Calculated properties

Sc/H co-substituted polar orthorhombic ZrO2, Sc at 3.12% of the cation sublattice and H at 1.56% of the anion sublattice, stress-free, one quasi-random Zr31ScO63H cell / r2SCAN+rVV10 / effective coordination number of H: 3.0 / mean bond length around H: 2.193 Å